HSE06 predicts that a C dangling bond (backed by three Si) with added F near the interface of SiO2 on the polar faces of 4H-SiC (model 2) (0.9 Å into the 4H-SiC from interface 2, the C face, (000-1), of 4H-SiC against SiO2) (remark: one site in one model; the site was built around H, so may be tight; a lower structure may be missing; not checked against measurements) has a binding energy (positive if bound) relative to interstitial F 7.2 Å into the 4H-SiC (Fermi level at the VBM of 4H-SiC) of 3.59 eV, a binding energy (positive if bound) relative to interstitial F 7.2 Å into the 4H-SiC (Fermi level at mid-gap of 4H-SiC) of 3.88 eV and a binding energy (positive if bound) relative to interstitial F 7.2 Å into the 4H-SiC (Fermi level at the CBM of 4H-SiC) of 0.88 eV.